Relaxed structures from a DFT study of Nb on C's site in SiC (P63mc)

They can include metastable forms and reference structures, such as a clean host or a free molecule. Learned potentials proposed many of the starting structures, and made any amorphous part.

A periodic cell (C47NbSi48, charge -2, net moment 1 μB), relaxed in DD-RSH-CAM with forces of up to 0.30 eV/Å left:
96
Lattice="0 0 10.0772 9.2335 5.3309 0 0 10.6619 0" pbc="T T T"
Si 1.474 2.659 -0.001
Si 4.592 2.651 0.004
Si 3.06 5.313 0.013
Si 1.507 8.021 0.025
Si 4.604 7.979 0.01
Si 7.699 7.957 0.024
Si 6.132 10.656 0.013
Si 9.212 10.659 0.01
Nb 0.961 11.207 1.596
C 1.536 2.734 1.921
C 4.623 2.669 1.884
C 3.126 5.282 1.892
C 6.217 5.35 1.871
C 1.6 7.789 1.904
C 4.607 7.985 1.896
C 7.547 8.151 1.903
C 3.14 10.626 1.92
C 6.138 10.726 1.892
C 9.22 10.66 1.896
C 7.741 13.373 1.87
Si 7.991 4.613 2.378
Si 4.674 4.433 2.501
Si 1.55 4.452 2.525
Si 3.127 7.019 2.527
Si 6.137 7.113 2.513
Si 4.632 9.779 2.526
Si 7.644 9.858 2.527
Si 9.229 12.422 2.513
Si 6.177 12.493 2.5
Si 3.097 1.789 2.584
Si 9.042 7.458 2.687
Si 1.748 9.431 2.687
C 4.631 4.434 4.399
C 1.552 4.471 4.423
C 7.735 4.466 4.356
C 0.009 7.113 4.414
C 3.106 7.087 4.423
C 6.164 7.113 4.414
C 4.649 9.771 4.424
C 7.691 9.807 4.423
C 6.156 12.455 4.398
C 3.075 1.775 4.456
C 9.212 7.198 4.525
C 1.608 9.709 4.525
Si 4.624 2.669 5.044
Si 0.005 5.344 5.043
Si 3.1 5.322 5.045
Si 6.187 5.317 4.987
Si 4.631 7.994 5.044
Si 0.025 10.675 4.979
Si 6.16 10.685 5.045
Si 7.699 13.361 4.988
Si 1.54 2.702 5.071
Si 1.568 7.948 5.085
Si 7.668 8.044 5.084
Si 3.111 10.644 5.071
C 1.531 2.668 6.945
C 4.607 2.659 6.932
C 3.073 5.313 6.936
C 6.133 5.314 6.875
C 9.22 5.323 6.887
C 1.542 7.95 6.942
C 4.608 7.989 6.931
C 7.657 8.021 6.941
C 3.077 10.653 6.945
C 6.139 10.666 6.936
C 9.224 10.657 6.931
C 7.669 13.316 6.875
Si 6.15 3.55 7.544
Si 7.651 6.223 7.486
Si 9.216 14.176 7.487
Si 1.521 0.877 7.558
Si 3.07 3.54 7.58
Si 1.532 6.194 7.588
Si 4.612 6.207 7.553
Si 3.065 8.87 7.567
Si 6.13 8.89 7.588
Si 9.215 8.88 7.567
Si 4.602 11.549 7.58
Si 7.682 11.551 7.554
C 7.587 6.229 9.328
C 9.187 14.119 9.329
C 1.525 0.88 9.397
C 6.137 3.543 9.444
C 4.588 6.205 9.447
C 7.669 11.533 9.447
C 3.054 3.536 9.466
C 1.525 6.207 9.473
C 3.065 8.852 9.453
C 6.138 8.879 9.472
C 9.198 8.89 9.453
C 4.591 11.539 9.466
Si 9.078 5.243 9.824
Si 6.13 5.329 10.067
Si 3.043 10.609 10.076
Si 7.679 13.306 10.067
